First-principles data

Task: estimate the PBEsol on rescaled r²SCAN geometries result for interstitial O paired with Ti substituting for Cu in Cu (Fm3̄m) (108-atom host supercell) (remark: not checked against measurements).
Answer: binding energy Eb in the most energetically favorable arrangement identified (positive values indicate attraction) 1.311 eV